At the r²SCAN level, Al2Zn3Ge3P8 [P-4, no. 81] shows a formation enthalpy of -0.4 eV per atom.
At the r²SCAN level, Ba9Sn5Br16 [Pmn21] shows a formation enthalpy of -2.1 eV per atom.
At the r2SCAN+rVV10 level, HfMg2N2 [R-3m, no. 166] shows a formation enthalpy of -1.3 eV per atom.
At the r2SCAN+rVV10 level, Tl2SiF6 [Fm-3m] shows a formation enthalpy of -2.9 eV per atom.
At the r2SCANh level, chalcopyrite MgSiN2 [I-42d] shows a formation enthalpy of -1.4 eV per atom.
At the r²SCAN level, BiAs [Pnma, no. 62] shows a formation enthalpy of 0.0 eV per atom.
At the r²SCAN level, SnPt2Sc [Fm-3m, no. 225] shows a formation enthalpy of -0.9 eV per atom.
According to r²SCAN, TaRhSmNaO6 [P21/m, no. 11] has a formation enthalpy of -2.6 eV per atom.